Calculated properties

Task: estimate the B3LYP-D4/C-PCM result for the aqueous cleavage of the Si-As bond of SiH2(OH)-AsH2 (a cluster model of arsenic-doped silicon) by HF2⁻ (3 further explicit waters, etchant at 1 mol/L, associative path) (remark: this method missed its lab check).
Answer: ΔG at 25 °C from the lower to the upper of the two points defining the ωB97M-V barrier 53.7 kJ mol⁻¹